First-principles data

gas-phase reaction of AlH(CH₃)₂ with (CH₃)₂NNH₂ to form Al(CH₃N(CH₃)NH)(CH₃)₂ by proton transfer and H₂ elimination; PW6B95-D3(BJ)//ωB97X-D3(BJ) (remark: the same calculation in ωB97M-V missed its lab check on activation energies); activation enthalpy ΔH‡ at 298 K for the singlet pathway from isolated reactants: -4.5 kJ mol⁻¹
the gas-phase insertion Pt(CH3)3Cp + SiF2 → Pt(SiF2CH3)(CH3)2Cp; ωB97M-V//ωB97X-D3(BJ) (remark: this method missed its lab check on activation energies; spin-contaminated); activation enthalpy ΔH‡ at 298 K for the singlet pathway from isolated reactants: 98.2 kJ mol⁻¹
gas-phase formation of BH₂Br and SiH₃Br from BHBr₂ and SiH₄ via ligand exchange; ωB97M-V//ωB97X-D3(BJ) (remark: not checked against measurements); activation enthalpy ΔH‡ at 298 K for the singlet pathway from isolated reactants: 66.5 kJ mol⁻¹
the gas-phase protolysis InCl3 + HBr → InBrCl2 + HCl; PBE0-D3(BJ)//ωB97X-D3(BJ) (remark: the same calculation in ωB97M-V missed its lab check on activation energies; the saddle lies below the separated products); activation enthalpy ΔH‡ at 298 K for the singlet pathway from isolated reactants: -31.4 kJ mol⁻¹
gas-phase conversion of Al(CH₃)₂Cl to Al(CH₃CH₂O)(CH₃)Cl via protonolysis by CH₃CH₂OH with release of CH₄; PBE0-D3(BJ)//ωB97X-D3(BJ) (remark: the same calculation in ωB97M-V missed its lab check on activation energies); activation enthalpy ΔH‡ at 298 K for the singlet pathway from isolated reactants: -33.8 kJ mol⁻¹
gas-phase protolysis Ru(C2H5)Cp(CO)2 + CH3CH2OH → Ru(CH3CH2O)Cp(CO)2 + C2H6; PBE0-D3(BJ)//ωB97X-D3(BJ) (remark: the same calculation in ωB97M-V missed its lab check on activation energies); activation enthalpy ΔH‡ at 298 K for the singlet pathway from isolated reactants: 195.3 kJ mol⁻¹
gas-phase abstraction pathway from Ga(CH₃)₃ + F to Ga(CH₂)(CH₃)₂ + HF; PW6B95-D3(BJ)//ωB97X-D3(BJ) (remark: the same calculation in ωB97M-V missed its lab check on activation energies; the saddle lies below the separated products); activation enthalpy ΔH‡ at 298 K for the doublet pathway from isolated reactants: -154.1 kJ mol⁻¹
the gas-phase ligand exchange Cu(iPr-amd) + SiCl4 → CuCl + SiCl3N(C(CH3)(NCH(CH3)2))(CH(CH3)2), iPr-amd: N,N'-diisopropylacetamidinate; PW6B95-D3(BJ)//ωB97X-D3(BJ) (remark: not checked against measurements); activation enthalpy ΔH‡ at 298 K for the singlet pathway from isolated reactants: -9.0 kJ mol⁻¹